Calculated properties

DFT (PBEsol) run on trigonal RbTlZn2Bi2 [P-3m1, no. 164] finished: density of states within about 0.2 eV of the Fermi level = 0.102 states/eV per atom, shear modulus (Hill average) = 12.83 GPa, Young's modulus (Hill average) = 32.96 GPa, elastic constant C11 = 61.05 GPa, elastic constant C12 = 27.71 GPa, elastic constant C13 = 16.95 GPa
TASK run on tetragonal ordered NiGe0.5Si0.5 [P4/nmm, no. 129], biaxial ε_∥ = +1.5%, (001) plane (remark: doubtful) finished: density of states within about 0.2 eV of the Fermi level = 0.278 states/eV per atom
r2SCAN meta-GGA run on tetragonal Mn3CoNi4 [P4/mmm, no. 123], biaxial ε_∥ = -3%, (001) plane finished: density of states within about 0.2 eV of the Fermi level = 0.574 states/eV per atom, spin polarisation near the Fermi level = -42.97 %, largest spin moment on one atom = 3.450 μB
r2SCAN meta-GGA run on monoclinic ordered Ag3Al0.5In1.5 [Cm, no. 8] (remark: doubtful) finished: density of states within about 0.2 eV of the Fermi level = 0.301 states/eV per atom
HSEsol run on monoclinic MoIrNi [P21/m, no. 11], ε_biax = -1.5% in the (001) plane, all other strains zero finished: density of states within about 0.2 eV of the Fermi level = 0.511 states/eV per atom, energy relative to the unstrained cell = 13.58 meV/atom, mean in-plane stress, positive in tension = -11.57 GPa
DFT (PBEsol) run on monoclinic ordered CdS0.2Te0.8 [C2/m, no. 12] finished: density of states within about 0.2 eV of the Fermi level = 0.314 states/eV per atom
r2SCAN meta-GGA run on cubic MgSrCaFeO6 [F-43m, no. 216] finished: density of states within about 0.2 eV of the Fermi level = 0.308 states/eV per atom, spin polarisation near the Fermi level = -99.85 %, largest spin moment on one atom = 2.380 μB
HSE06 hybrid DFT run on MgAu5Ag2 [I4/mmm] finished: density of states within about 0.2 eV of the Fermi level = 0.218 states/eV per atom
DFT-LDA run on rhombohedral BaPd2Ga [R-3m, no. 166] finished: density of states within about 0.2 eV of the Fermi level = 0.473 states/eV per atom, mean Fermi velocity = 5.225 10⁵ m/s
HSE06 hybrid DFT run on Y2Ni3TlGe4 [P-4m2] finished: density of states within about 0.2 eV of the Fermi level = 0.262 states/eV per atom
r2SCAN meta-GGA run on AlB2-type MnB2 [P6/mmm] (remark: not the ground state) finished: density of states within about 0.2 eV of the Fermi level = 0.403 states/eV per atom, shear modulus (Hill average) = 106.7 GPa, Young's modulus (Hill average) = 261.1 GPa, elastic constant C11 = 459.5 GPa, elastic constant C44 = 85.67 GPa, largest spin moment on one atom = 2.988 μB [lab value: ordered moment 2.6 μB (for Mn, 77 K)]
HSE06 hybrid DFT run on LaGa2 [P6/mmm], +2% uniaxial strain along [1-100] finished: density of states within about 0.2 eV of the Fermi level = 0.396 states/eV per atom, mean Fermi velocity = 6.241 10⁵ m/s, energy relative to the unstrained cell = 4.619 meV/atom, uniaxial stress, positive in tension = 3.051 GPa
r2SCAN meta-GGA run on Fe4IrPdGe2 [P-4m2] finished: density of states within about 0.2 eV of the Fermi level = 0.428 states/eV per atom, spin polarisation near the Fermi level = -3.81 %, largest spin moment on one atom = 2.866 μB
r2SCAN meta-GGA run on tetragonal Hf5Ag3 [P4/mmm, no. 123], same cell size and shape as Hf5Zn3 finished: density of states within about 0.2 eV of the Fermi level = 0.691 states/eV per atom
r2SCAN meta-GGA run on WCo2Ni [P4/mmm], +1.2% uniaxial strain along [001] (remark: doubtful: the average over energy may be far from the value at the Fermi level itself, and can even change the other way) finished: density of states within about 0.2 eV of the Fermi level = 0.500 states/eV per atom
HSE06 hybrid DFT run on LaAuZn2Si [Imm2], +2.4% uniaxial strain along [100] finished: density of states within about 0.2 eV of the Fermi level = 0.281 states/eV per atom
MS-B86bl run on orthorhombic IrMoO5 [Amm2, no. 38], under 6 GPa pressure finished: density of states within about 0.2 eV of the Fermi level = 0.239 states/eV per atom
r2SCAN meta-GGA run on rhombohedral BaMgZn2 [R3m, no. 160], -1% axial strain in the [0001] direction finished: density of states within about 0.2 eV of the Fermi level = 0.694 states/eV per atom, mean Fermi velocity = 4.082 10⁵ m/s, energy relative to the unstrained cell = 0.425 meV/atom, uniaxial stress, positive in tension = -0.473 GPa
DFT (PBEsol) run on orthorhombic Rh3Zn [Imm2, no. 44] finished: density of states within about 0.2 eV of the Fermi level = 0.692 states/eV per atom, mean Fermi velocity = 4.191 10⁵ m/s
HSE06 hybrid DFT run on tetragonal Sc4ZrAu [P4/mmm, no. 123] finished: density of states within about 0.2 eV of the Fermi level = 0.848 states/eV per atom, shear modulus (Hill average) = 38.19 GPa, Young's modulus (Hill average) = 96.59 GPa, elastic constant C11 = 124.9 GPa, elastic constant C12 = 21.55 GPa, elastic constant C13 = 52.91 GPa
rev-vdW-DF2 run on trigonal GeC [P3m1, no. 156], biaxial ε_∥ = -1%, (0001) plane finished: density of states within about 0.2 eV of the Fermi level = 0.189 states/eV per atom, energy relative to the unstrained cell = 2.415 meV/atom, mean in-plane stress, positive in tension = -3.033 GPa
HSE06 hybrid DFT run on tetragonal TiAu2In [P4/mmm, no. 123] finished: density of states within about 0.2 eV of the Fermi level = 0.358 states/eV per atom, spin polarisation near the Fermi level = 6.53 %, largest spin moment on one atom = 0.875 μB
optPBE-vdW run on tetragonal CoRh2Pd2 [I4/mmm, no. 139] finished: density of states within about 0.2 eV of the Fermi level = 1.733 states/eV per atom, spin polarisation near the Fermi level = 8.30 %, largest spin moment on one atom = 1.792 μB
r2SCAN-L run on inverse Heusler Mn2CoGe [F-43m, no. 216] (remark: doubtful) finished: density of states within about 0.2 eV of the Fermi level = 0.636 states/eV per atom, mean Fermi velocity = 1.837 10⁵ m/s, spin polarisation near the Fermi level = 99.29 %, largest spin moment on one atom = 3.009 μB
v2-sregTM run on cubic Mo3Sn [Pm-3n, no. 223], same cell size and shape as Cr3Sn finished: density of states within about 0.2 eV of the Fermi level = 0.385 states/eV per atom
HSE06 hybrid DFT run on monoclinic TaZnCd2In3 [C2/m, no. 12], same cell size and shape as VZnCd2In3 finished: density of states within about 0.2 eV of the Fermi level = 0.214 states/eV per atom
EV93 run on orthorhombic BiInSb2Te6 [Imm2, no. 44], shear strain of +2.4% between the [001] and [010] directions finished: density of states within about 0.2 eV of the Fermi level = 0.458 states/eV per atom
TASK run on Cr7Ni [Im-3m] (remark: doubtful) finished: density of states within about 0.2 eV of the Fermi level = 0.455 states/eV per atom, spin polarisation near the Fermi level = 62.33 %, largest spin moment on one atom = 2.967 μB
DFT-LDA run on Sc3Ru2Ga [P4/mmm] finished: density of states within about 0.2 eV of the Fermi level = 0.511 states/eV per atom
HISS run on monoclinic Ag2AuSb4 [C2/m, no. 12], biaxial ε_∥ = -1%, (001) plane finished: density of states within about 0.2 eV of the Fermi level = 0.439 states/eV per atom
PBEsol+SOC run on cubic DyLi2Pb [Fm-3m, no. 225], same cell size and shape as DyPd2Pb finished: density of states within about 0.2 eV of the Fermi level = 1.878 states/eV per atom, largest spin moment on one atom = 4.382 μB, largest orbital moment on one atom, in size = 3.176 μB
DFT-LDA run on Ga2Al2N3P [R3m], +1% biaxial strain in the (0001) plane finished: density of states within about 0.2 eV of the Fermi level = 0.077 states/eV per atom